Computed values

a calculation of effective masses (r2SCAN on HSE06's structure, without spin-orbit coupling) gives InAlS2 (I-42d) a r²SCAN mean hole effective mass mh* of 0.67 m_0, an electron DOS mass of 1.14 m_0, an electron effective mass in the lightest direction of 0.44 m_0, an electron effective mass in the heaviest direction of 0.51 m_0, an interband spacing to the next-higher band at the electron band edge of 1.09 eV and a DOS effective mass md* for holes of 1.04 m_0.
a calculation of effective masses (r2SCAN on HSE06's structure, without spin-orbit coupling) gives Li4MgP2 (R3m) a r²SCAN mean hole effective mass mh* of 0.68 m_0, an electron DOS mass of 0.88 m_0, an electron effective mass in the lightest direction of 0.39 m_0, an electron effective mass in the heaviest direction of 0.41 m_0, an interband spacing to the next-higher band at the electron band edge of 1.78 eV and a DOS effective mass md* for holes of 2.08 m_0.
a calculation of effective masses (r2SCAN on HSE06's structure, without spin-orbit coupling) predicts that MgGa2GeN4 (I-42m) has a r²SCAN mean hole effective mass mh* of 1.12 m_0, an electron DOS mass of 0.21 m_0, an electron effective mass in the lightest direction of 0.21 m_0, an electron effective mass in the heaviest direction of 0.22 m_0, an interband spacing to the next-higher band at the electron band edge of 1.18 eV and a DOS effective mass md* for holes of 1.93 m_0.
a calculation of effective masses (r2SCAN on HSE06's structure, without spin-orbit coupling) predicts that CsLaO2 (P63/mmc) has a r²SCAN mean hole effective mass mh* of 2.67 m_0, an electron DOS mass of 1.31 m_0, an electron effective mass in the lightest direction of 0.50 m_0, an electron effective mass in the heaviest direction of 0.74 m_0, an interband spacing to the next-higher band at the electron band edge of 0.70 eV and a DOS effective mass md* for holes of 4.19 m_0.